First-principles data

DFT (r2SCAN) gives Ca2P2O7 (space group C2/m) an energy separation ΔE to the next valence band of 0.19 eV.